rhombohedral K2ClBr in No. 166, (0001) plane strained biaxially by -3%, remaining dimensions unchanged by PBEsol => static dielectric constant ε0 4.7
c-zirconium dioxide by PBEsol => static dielectric constant ε0 40.3 [observed: static permittivity 29.3 (cubic)]